Simulation summary

Q: What does r²SCAN give for Ti2NbAl3 (P-3m1)?
A: The density of states within about 0.4 eV of the Fermi level is 0.635 states/eV per atom.